Q: What does RPBE on rescaled r2SCAN geometries give for the boron interstitial in CoSi2 (Fm-3m, #225) (host Co forced off its site and replaced there by B, exposed to 1 bar B2H6 + 1 bar H2, compound formation suppressed) (remark: not checked against measurements; the lowest interstitial has a host atom off its site, which may take a high barrier to reach; in the undisturbed crystal it would dissolve less, bind to vacancies much more strongly and perhaps move faster; beyond the dilute limit, so only a formal value)?
A: The log10 of the solubility in B atoms per host atom (400 °C) is -0.1 and the log10 of the solubility in B atoms per host atom (800 °C) is 2.3.